Calculated properties

SCAN run on Ta3Co8Al (space group C2/m, monoclinic) finished: computed band gap = 0.0 eV
DFT (LDA) run on Zn4Te3Se (space group Pm-3m, cubic) finished: computed band gap = 0.0 eV
GFN1-xTB (tight binding) run on GeSi2N4 (space group Pm, monoclinic), -1.2% biaxial strain in the (100) plane finished: computed band gap = 4.0 eV
HSE06@PBE run on GaB5N3Sb3 (space group C2) finished: computed band gap = 0.9 eV
HSE06@PBE run on SnGe3Si2N8 (space group Pm, monoclinic), -0.5% uniaxial strain along [100] finished: computed band gap = 3.6 eV
DFT (LDA) run on AuCu3Sn4 (space group C2, monoclinic), +1% biaxial strain in the (001) plane finished: computed band gap = 0.0 eV
rev-vdW-DF2 run on ScB5N6 (space group P-62m, hexagonal), on the lattice of AlB5N6 finished: computed band gap = 2.0 eV
DFT-PBEsol run on Ge5Se4Te (space group C2/m, monoclinic), at 0.5 GPa finished: computed band gap = 0.0 eV
DFT-PBE run on MgRh2Al (space group Fm-3m, cubic) finished: computed band gap = 0.0 eV
PBE0@PBE run on In2Hf2O7 (space group C2/m), at 5 GPa finished: computed band gap = 4.9 eV
DFT-HSE06 run on 2H-tungsten disulfide (space group P6_3/mmc, hexagonal) finished: computed band gap = 1.6 eV [experiment: band gap = 1.4 eV (bulk, indirect)]
GW (G₀W₀@PBE) run on Mo2SeTe3 (space group P3m1, trigonal), -1% biaxial strain in the (0001) plane finished: computed band gap = 1.0 eV